Computed values

crystal & case & method & remark & smallest-magnitude principal value of the ¹¹¹Cd hyperfine tensor [MHz] & intermediate-magnitude principal value of the ¹¹¹Cd hyperfine tensor [MHz] & cadmium-111 principal hyperfine constant largest in magnitude [MHz] \\
\hline
hexagonal gallium(III) nitride & Cd$_{\mathrm{Ga}}$-Zn$_{\mathrm{Ga}}$ pair, charge 0, spin 1, about C1 symmetry, nucleus: Cd with 4 N at 2.12 to 2.23 Å, part of the defect, 2.17 Å from the atom with the most spin & hybrid DFT (HSE06) & the isotropic part lacks core polarization & 363 & 391 & 437 \\